When a supported Au_4 cluster on W(110) with a half-monolayer (2×1) adlayer of O in 3-fold hollows (most stable horizontal arrangement) is calculated with r2SCAN+rVV10 (remark: the flat form isn't level), the shortest intracluster Au–Au distance is 2.50 Å, the distance to the nearest surface O atom is 2.30 Å, the Bader net charge on the supported cluster (positive = electron-deficient) is -0.57 e, the net spin magnetization of the cluster by Hirshfeld partitioning is 0.0 μ_B and the E_adh (vs. isolated cluster at its as-adsorbed geometry, positive if bound) is 6.57 eV.